Simulation summary

FePd in P4/mmm, (104) surface by r²SCAN => surface energy 1.80 J/m²
hexagonal Na2Pt3Sb(10-12) surface in P63/mmc, #194 by r²SCAN => surface energy 0.76 J/m²
tetragonal Li2BeSnTe4(001) surface in I-42m, #121 by r2SCAN+rVV10 => surface energy 0.47 J/m²
cubic PaCoPb(100) surface in F-43m, #216, spin polarization neglected by r²SCAN => surface energy 1.21 J/m²